DFT results

crystal, symmetry, method, remark, energy of mixing from Hf2NiGa3 and Zr2NiGa3 in the R-3m structure [meV/atom]
HfZrNiGa3, R3m, WC, doubtful: it includes the strain energy of another functional's geometry, 0.833